Computed values

Compound, Symmetry, Case, Functional, Remark, Net spin moment of the cell [μB], Largest spin moment on one atom [μB]
MgGeN₂, P3m1, "neutral magnesium vacancy, -2.25% biaxial strain in the (0001) plane of the ordered structure, 36-atom supercell", PBEsol, -, 2, 0.388
GeSiO4, C2221, "N substituting for O (site 1 of 2), 1 in 16", PBEsol, -, 1, 0.532
ordered CdSe₀.₄Te₀.₆, Cm, "tellurium-site bismuth (site 1 of 3), 1 in every 9 substituted", LDA, "doubtful: the moment doesn't fit the electron count, so bands are partly filled on this k-mesh", 0.597, 0.248
greenockite (CdS), -, "neutral cadmium vacancy, 36-atom simulation cell", optB88-vdW, "doubtful: the moment doesn't fit the electron count, so bands are partly filled on this k-mesh", 1.237, 0.215